First-principles data

crystal & space group & system & method & remark & result \\
\hline
barium lanthanum niobium oxide (Ba$_{2}$LaNbO$_{6}$) & No. 87 & +0.8% uniaxial strain parallel to [100] & HSE & without LO-TO splitting & maximum zone-center phonon frequency (no LO-TO splitting) 782 cm-1 \\
magnesium cadmium zinc oxide (Mg$_{4}$CdZnO$_{6}$) & No. 164 & -2.4% uniaxial strain parallel to [0001] & PET-OMat-S (machine-learned potential) & - & volume per atom 10.3 Å3/atom \\